Calculated properties

When a substitutional phosphorus impurity at the oxygen site (P_O) in baddeleyite-type hafnium(IV) oxide (O site surrounded by 3 Hf atoms averaging 2.08 Å away, m_tot(q = +7) = 0 μB, m_tot(q = +6) = 1 μB) is calculated with DFT (r2SCAN) (remark: it has rearranged away from the named sites; one charge is never the lowest (negative U); an unsure charge correction; such values missed their lab check), the emission width at 0 K (electron capture at charge +7) is 0.40 eV.
When a substitutional osmium impurity at the zirconium site (Os_Zr) in monoclinic zirconium(IV) oxide (total magnetization (μB): 1 for q = -3, 0 for q = -4, metastable minimum for q = -4) is calculated with DD-r2SCAN (remark: one charge is never the lowest (negative U); it has rearranged away from the named sites; the host also self-traps holes; such values missed their lab check), the emission width at 0 K (hole capture at charge -4) is 0.51 eV.
When a substitutional cadmium impurity at the silicon site (Cd_Si) in alpha-quartz silicon(IV) oxide (spin magnetic moments of 1 and 0 μB in charge states -1 and -2, respectively) is calculated with hybrid DFT (HSE06) (remark: such values missed their lab check), the emission width at 0 K (hole capture at charge -2) is 0.49 eV.
We ran HISS on a substitutional phosphorus impurity at the silicon site paired with a hydrogen interstitial defect (P_Si–H_i) in 4H-carborundum (at the h site of Si, total magnetic moment 1 μ_B for q = +1 and 0 μ_B for q = 0, metastable configuration for q = +1) (remark: one charge is never the lowest (negative U); such values missed their lab check) and found that its emission width at 0 K (electron capture at charge +1) is 0.52 eV.
When a substitutional arsenic impurity at the silicon site (As_Si) in beta-trisilicon tetranitride (spin magnetic moments of 0 and 1 μB in charge states -1 and -2, respectively) is calculated with hybrid DFT (HSE06) (remark: it has rearranged away from the named sites; one charge is never the lowest (negative U); such values missed their lab check), the emission width at 0 K (hole capture at charge -2) is 0.59 eV.
When a substitutional platinum atom (Pt_Ge) in diamond-cubic germanium in Fd-3m, no. 227 (spin magnetic moments of 0 and 1 μB in charge states 0 and -1, respectively) is calculated with HISS (remark: the spin is unsure; such values missed their lab check), the emission width at 0 K (electron capture at charge 0) is 0.07 eV.
When a vacancy of C in C in Fd-3m (net spin 3 μB at charge -1 and 2 μB at charge -2) is calculated with HISS (remark: such values missed their lab check), the emission width at 0 K (electron capture at charge -1) is 0.21 eV and the emission width at 0 K (hole capture at charge -2) is 0.21 eV.
When a vanadium interstitial defect in c-elemental silicon (spin magnetic moments of 4 and 5 μB in charge states +1 and 0, respectively) is calculated with hybrid DFT (HSE06) (remark: the spin is unsure; this level is far from its measurements; such values missed their lab check), the emission width at 0 K (electron capture at charge +1) is 0.07 eV and the emission width at 0 K (hole capture at charge 0) is 0.07 eV.